Simulation summary

LDA gives Al7P4Sb2As (space group P1) (remark: doubtful: it includes the strain energy of another functional's geometry) an E_mix (ref. Al7P4Sb3 and Al7P4As3, both R3) of 4.172 meV/atom.